DFT results

Within ωB97M-V/SMD//B3LYP-D4, the first transition state in the aqueous oxidation of the Si-Sn bond of SiH₂(OH)-SnH₃ (a cluster model of SiGeSn) by H₂O₂ (3 further explicit waters, etchant at 1 mol/L, multistep oxidation; at this point: Si-O forms and 2 H transfers) is found to have a Wiberg bond index (WBI) for the Si-Sn bond to the departing group of 0.85, a q_IAO(central Si) of 0.85 e, an IAO atomic charge on the departing Sn atom of 0.36 e and a Wiberg index of the developing Si···O bond of 0.44.